First-principles data

r2SCAN+rVV10 run on Zn2GaSe3Br in P1 finished: density ρ = 5.02 g cm⁻³, cohesive energy Ec = 3.09 eV atom⁻¹
r2SCAN+rVV10 run on rhombohedral YOF finished: density ρ = 5.28 g cm⁻³, energy above the lowest-energy combination of other phases = -31 meV atom⁻¹, cohesive energy Ec = 6.96 eV atom⁻¹ [experiment: density = 5.23 g/cm³ (rhombohedral, powder, X-ray density, X-ray diffraction)]
r²SCAN run on rhombohedral CaZn25S26 in R3 finished: density ρ = 4.02 g cm⁻³, cohesive energy Ec = 3.24 eV atom⁻¹
optB86b-vdW run on Tl5GaS4 in P-1 finished: density ρ = 7.33 g cm⁻³, energy above the lowest-energy combination of other phases = 21 meV atom⁻¹
GGA-PBE run on Y3Pb in Pm-3m finished: density ρ = 6.71 g cm⁻³, energy above the lowest-energy combination of other phases = 112 meV atom⁻¹, cohesive energy Ec = 4.16 eV atom⁻¹, D(EF) = 1.38 per eV per atom
r²SCAN run on cubic ScNi2In in Fm-3m finished: density ρ = 7.65 g cm⁻³, energy above the lowest-energy combination of other phases = 7 meV atom⁻¹, cohesive energy Ec = 4.39 eV atom⁻¹, D(EF) = 0.58 per eV per atom
r²SCAN run on BaUSi2O8 in Cmcm finished: density ρ = 5.19 g cm⁻³, energy above the lowest-energy combination of other phases = 6 meV atom⁻¹, cohesive energy Ec = 6.52 eV atom⁻¹
r2SCAN+rVV10 run on monoclinic RaBeSe2 in C2/m finished: density ρ = 6.17 g cm⁻³, energy above the lowest-energy combination of other phases = 54 meV atom⁻¹, cohesive energy Ec = 4.28 eV atom⁻¹
r²SCAN run on trigonal BaGa2H2 in P-3m1 finished: density ρ = 5.29 g cm⁻³, energy above the lowest-energy combination of other phases = -92 meV atom⁻¹, cohesive energy Ec = 3.03 eV atom⁻¹, D(EF) = 0.04 per eV per atom
r²SCAN run on HfSnO4 in P21212 finished: density ρ = 8.29 g cm⁻³, cohesive energy Ec = 6.30 eV atom⁻¹
r²SCAN run on triclinic RbCu5S3 in P1, no spin finished: density ρ = 5.01 g cm⁻³, cohesive energy Ec = 3.64 eV atom⁻¹
r²SCAN run on hexagonal Nb5Si3 in P63/mcm finished: density ρ = 7.02 g cm⁻³, energy above the lowest-energy combination of other phases = 107 meV atom⁻¹, cohesive energy Ec = 6.40 eV atom⁻¹, D(EF) = 0.51 per eV per atom [experiment: density = 7.05 g/cm³ (hexagonal, stabilized by carbon, nitrogen and boron)]
r²SCAN run on cubic Zn3Sb4O6F6 in I-43m finished: density ρ = 5.45 g cm⁻³, energy above the lowest-energy combination of other phases = -12 meV atom⁻¹, cohesive energy Ec = 3.92 eV atom⁻¹
r²SCAN run on trigonal Pt2GaSn2 in P-3m1 finished: density ρ = 11.59 g cm⁻³, cohesive energy Ec = 4.51 eV atom⁻¹, D(EF) = 0.373 per eV per atom
r²SCAN run on orthorhombic PbZrF6 in Cmme finished: density ρ = 6.07 g cm⁻³, energy above the lowest-energy combination of other phases = -10 meV atom⁻¹, cohesive energy Ec = 5.25 eV atom⁻¹ [experiment: density = 5.9 g/cm³]
r2SCAN+rVV10 run on HfPdGe in Pnma finished: density ρ = 11.93 g cm⁻³, energy above the lowest-energy combination of other phases = -129 meV atom⁻¹, cohesive energy Ec = 5.95 eV atom⁻¹, D(EF) = 0.05 per eV per atom
r²SCAN run on tetragonal NaCaAs in P4/nmm finished: density ρ = 3.11 g cm⁻³, energy above the lowest-energy combination of other phases = 28 meV atom⁻¹, cohesive energy Ec = 3.03 eV atom⁻¹
r²SCAN run on TbNi2B6 in Immm finished: density ρ = 7.00 g cm⁻³, D(EF) = 0.282 per eV per atom
r2SCAN+rVV10 run on cubic AcSBr in F-43m finished: density ρ = 6.04 g cm⁻³, energy above the lowest-energy combination of other phases = 113 meV atom⁻¹, cohesive energy Ec = 5.18 eV atom⁻¹
GGA-PBEsol run on tetragonal Ba2PdH2 in I4/mmm finished: density ρ = 5.68 g cm⁻³, D(EF) = 0.60 per eV per atom
r²SCAN run on hexagonal TbTh2Al6 in P6/mmm finished: density ρ = 6.47 g cm⁻³, D(EF) = 0.205 per eV per atom
r²SCAN run on tetragonal TbRhSi3 in I4mm finished: density ρ = 6.82 g cm⁻³, energy above the lowest-energy combination of other phases = 8 meV atom⁻¹, D(EF) = 0.29 per eV per atom
r2SCAN+rVV10 run on tetragonal scheelite BiVO4 finished: density ρ = 7.13 g cm⁻³, energy above the lowest-energy combination of other phases = -74 meV atom⁻¹, cohesive energy Ec = 5.32 eV atom⁻¹ [experiment: BiVO4 (pucherite, Pbcn): density = 6.57 g/cm³ (calculated from X-ray cell)]
r²SCAN run on monoclinic NaInW2O8 in P2/c finished: density ρ = 7.10 g cm⁻³, energy above the lowest-energy combination of other phases = -31 meV atom⁻¹, cohesive energy Ec = 5.78 eV atom⁻¹ [experiment: density = 7.01 g/cm³ (single crystal)]
r²SCAN run on rhombohedral Zr3Tl2N2 in R-3m finished: density ρ = 9.70 g cm⁻³, energy above the lowest-energy combination of other phases = 119 meV atom⁻¹, cohesive energy Ec = 5.47 eV atom⁻¹, D(EF) = 0.60 per eV per atom
r²SCAN run on LuRhPd2 in P4/mmm finished: density ρ = 12.51 g cm⁻³, energy above the lowest-energy combination of other phases = 74 meV atom⁻¹, cohesive energy Ec = 5.23 eV atom⁻¹, D(EF) = 1.02 per eV per atom
r²SCAN run on cristobalite-type BPO4 finished: density ρ = 2.79 g cm⁻³, energy above the lowest-energy combination of other phases = -185 meV atom⁻¹, cohesive energy Ec = 5.97 eV atom⁻¹ [experiment: density = 2.81 g/cm³]
r²SCAN run on NaNbO2 in P63/mmc finished: density ρ = 5.64 g cm⁻³, energy above the lowest-energy combination of other phases = -88 meV atom⁻¹, cohesive energy Ec = 5.76 eV atom⁻¹
r²SCAN run on orthorhombic MoNiB in Pnma finished: density ρ = 8.98 g cm⁻³, energy above the lowest-energy combination of other phases = 15 meV atom⁻¹, cohesive energy Ec = 5.90 eV atom⁻¹, D(EF) = 0.59 per eV per atom
r²SCAN run on ZnSeO3 in Pnma finished: density ρ = 5.57 g cm⁻³, energy above the lowest-energy combination of other phases = 44 meV atom⁻¹, cohesive energy Ec = 3.65 eV atom⁻¹ [experiment: ZnSeO3 (orthorhombic): density = 4.75 g/cm³ (calculated from X-ray cell)]
r2SCAN+rVV10 run on rhombohedral CuTaO3 in R-3c finished: density ρ = 8.90 g cm⁻³, energy above the lowest-energy combination of other phases = 74 meV atom⁻¹, cohesive energy Ec = 6.48 eV atom⁻¹
r²SCAN run on hexagonal MgWN2 in P63/mmc finished: density ρ = 10.13 g cm⁻³, cohesive energy Ec = 5.89 eV atom⁻¹